[MS-PBEl] Sr2Ag2NiO2Se2 (No. 139): magnetization M = 0.19 μB/atom
[r²SCAN] ordered AlP0.2Sb0.8 (No. 82), under biaxial strain of +2.4% in the (001) plane: strain component in the direction normal to (001) = -2.327 %